Simulation summary

Compound  Space group  Functional  Result
Li11Mg2N5  P63/mmc, #194  derived from HSE06, and from the study of doping limits (r2SCAN, against HSE06's band edges)  energy span from the hole-doping limit to the electron-doping limit -0.01 eV
(2-1-11) Ga37As34 surface  P3, #143  r2SCAN+rVV10  surface energy 0.97 J/m2
MgCrZr2N4  I-4m2, #119  DFT (r2SCAN)  E_form -1.46 eV atom⁻¹
grossular (Ca3Al2Si3O12)  -  r2SCAN+U ΔSCF, scaled to measurement  est. first 4f-to-5d transition energy of Ce(III) in absorption 2.72 eV
Sr15Ti16SnO48  R3  hybrid DFT (HSE06)  calculated E_g^SOC 2.88 eV; ρ_calc 5.16 g cm⁻³; formation energy ΔE_cp relative to the most competing phases 11 meV per atom
Ba7Pb(O2)8  I4/mmm, #139  hybrid DFT (HSE06)  ρ_calc 6.02 g cm⁻³
ordered Co3Ge0.5Si0.5  R-3m, #166  DFT (r2SCAN)  B_0 212 GPa
Ir5Be3Si2  P212121, #19  DFT (r2SCAN)  E_form -0.59 eV atom⁻¹
ZrGe7O16  Immm  hybrid DFT (HSE06)  volume per atom 9.7 Å³/atom
CeY3N4  Pm-3m, #221  DFT (r2SCAN)  ρ_calc 6.37 g cm⁻³; formation energy ΔE_cp relative to the most competing phases 21 meV per atom; cohesive energy 6.31 eV atom⁻¹; density of states at the Fermi level 0.61 per eV per atom
PtMoO4  C2/c, #15  hybrid DFT (HSE06)  calculated smallest direct band-gap energy E_g,dir 2.86 eV
K2NaRuO5  P31, #144  DFT (r2SCAN)  B_0 43 GPa
CdZn3S4  I-42m  DFT (r2SCAN)  ρ_calc 4.34 g cm⁻³; formation energy ΔE_cp relative to the most competing phases 11 meV per atom; cohesive energy 3.08 eV atom⁻¹
(120) marcasite-type CoTe2 surface  -  DFT (r2SCAN)  surface energy 0.44 J/m2
Pb2CoTaO6  Fm-3m, #225  DD-r2SCANH with spin-orbit coupling  calculated bandgap energy 2.97 eV
In(HF)(HF2)F2  P-1, #2  optB86b-vdW  volume per atom 12.4 Å³/atom